{"formula": "BaMgIrO6", "sg": "P312", "xc": "r2SCAN meta-GGA", "electrons per atom (filled shells, Ba 5p)": 5.9, "band centre from the valence band top (filled shells, Ba 5p) [eV]": -10.94, "electrons per atom (filled shells, Ir 5d)": 5.6, "band centre from the valence band top (filled shells, Ir 5d) [eV]": -6.52, "electrons per atom (filled shells, O 2p)": 4.9, "band centre from the valence band top (filled shells, O 2p) [eV]": -2.77}
{"formula": "Ca2Ir4GaP3", "sg": "P-4m2", "xc": "r2SCAN meta-GGA", "width of hyperbolic range [eV]": 0.04, "mean interband ε2 from 800 to 2500 nm": 38}
{"formula": "double perovskite LiNd2IrO6", "xc": "r2SCAN meta-GGA", "distance to the next valence band of its spin [eV]": 0.00}
{"formula": "Mn4Nb2O9", "sg": "P-3c1", "xc": "r²SCAN+U", "electron mass (in the ab plane) [m_e]": 2.2, "electron mass (along c) [m_e]": 1.6}